{"formula": "NbSbTi2", "sg": "#123", "xc": "PET-OMat-S (machine-learned potential)", "remark": "without LO-TO splitting", "top zone-centre optical mode [cm-1]": 244}
{"formula": "TaPt", "sg": "Pmma", "xc": "optB88-vdW", "remark": "without LO-TO splitting", "top zone-centre optical mode [cm-1]": 173}
{"formula": "Sc4Y3Te", "sg": "Cmmm", "xc": "PET-OMat-S (machine-learned potential)", "remark": "without LO-TO splitting", "top zone-centre optical mode [cm-1]": 237}
{"formula": "CrMg6", "sg": "Fm-3m", "xc": "GGA-PBEsol", "remark": "not the ground state; without LO-TO splitting", "top zone-centre optical mode [cm-1]": 323}
{"formula": "Ga5RhU", "sg": "#123", "case": "under uniaxial strain of +0.8% in the [100] direction", "xc": "r²SCAN", "remark": "without LO-TO splitting", "top zone-centre optical mode [cm-1]": 253}
{"formula": "La4PSeTe2", "sg": "#10", "xc": "MACE-MPA-0 (machine-learned potential)", "remark": "without LO-TO splitting", "top zone-centre optical mode [cm-1]": 231}
{"formula": "AgF6RuTl", "sg": "#216", "xc": "SevenNet-l3i5 (machine-learned potential)", "remark": "without LO-TO splitting", "top zone-centre optical mode [cm-1]": 519}
{"formula": "La3LuRu4Sn2", "sg": "#38", "xc": "PET-OMat-S (machine-learned potential)", "remark": "without LO-TO splitting", "top zone-centre optical mode [cm-1]": 192}
{"formula": "InPSeZn", "sg": "#160", "xc": "GGA-PBEsol", "remark": "without LO-TO splitting", "top zone-centre optical mode [cm-1]": 329}
{"formula": "ZrSnSe2Te2", "sg": "P2/m", "xc": "r²SCAN+D3(BJ)", "remark": "without LO-TO splitting", "top zone-centre optical mode [cm-1]": 231}
{"formula": "C23H11F5Se2S2", "sg": "P-1", "xc": "rVV10", "remark": "without LO-TO splitting", "top zone-centre optical mode [cm-1]": 3177}
{"formula": "BaFeMnO8P2", "sg": "#146", "xc": "CHGNet 0.3.0 (machine-learned potential)", "remark": "not the ground state; without LO-TO splitting", "top zone-centre optical mode [cm-1]": 1030}
{"formula": "InNiSe8V4", "sg": "#216", "xc": "GGA-PBEsol", "remark": "without LO-TO splitting", "top zone-centre optical mode [cm-1]": 354}
{"formula": "NaYIn2Cl6", "sg": "R3", "xc": "PET-OMat-S (machine-learned potential)", "remark": "without LO-TO splitting", "top zone-centre optical mode [cm-1]": 257}
{"formula": "CdFe2Mn", "sg": "#123", "xc": "GGA-PBEsol", "remark": "without LO-TO splitting", "top zone-centre optical mode [cm-1]": 272}
{"formula": "Sc3Cu4", "sg": "I4/mmm", "xc": "GGA-PBEsol", "remark": "without LO-TO splitting", "top zone-centre optical mode [cm-1]": 258}